Simulation summary

PBE0 predicts that Mg$_2$Hg$_2$Zn$_3$CdS$_8$ in No. 6 (remark: doubtful: it includes the strain energy of another functional's geometry) has a formation energy referenced to the R3m phases of MgHgZn$_2$S$_4$ and MgHgCd$_2$S$_4$ of 2.483 meV/atom.